DFT-HSE06 gives a defect pair of the fluorine interstitial and a silicon vacancy in Si (elemental silicon) (remark: shallow levels aren't counted) a highest stable charge state q_max of 1 e and a lower limit of the stable charge-state range of -1 e.